First-principles data

monoclinic NbAlO4, Re at the Nb position, 1 of 6 replaced
functional: PBEsol
calculated occupied-unoccupied gap: 0.569 eV

Ca3Bi2Sb (space group P63/mcm)
functional: WC
calculated occupied-unoccupied gap: 0.000 eV

zinc-blende HgTe, I at the Te position, 1 of 16 replaced
functional: PBEsol
calculated occupied-unoccupied gap: 0.000 eV

InAlP2 (indium aluminum phosphide) (space group Pm, #6), Pb at the In position (site 3 of 3), 1 of 6 replaced
functional: PBEsol
calculated occupied-unoccupied gap: 0.000 eV